Simulation summary

gas-phase dissociative ionization e⁻ + TiCl2(NMe2) → TiCl(NMe2) + Cl⁺ + 2 e⁻ / r²SCAN-D4//ωB97X-D3(BJ) (remark: not checked against measurements) / thermochemical threshold energy at 0 K 18.01 eV